Calculated properties

Task: estimate the SCAN result for In2Ni5Pb [#139].
Answer: DOS near EF (about ±0.2 eV) 0.604 states/eV per atom

Task: estimate the MS0 result for Hf3FeIr2 [P4/mmm].
Answer: DOS near EF (about ±0.2 eV) 0.672 states/eV per atom, electron spin polarization in an energy window around EF 28.04 % and maximum site-projected spin moment 1.242 μB